DFT results

formula	space group	method	⟨V_Bader⟩(Y) [Å^3]	⟨V_Bader⟩(Fe) [Å^3]	⟨V_Bader⟩(Se) [Å^3]
Y6FeSe2	P-62m	r2SCAN	20.9	34.8	32.5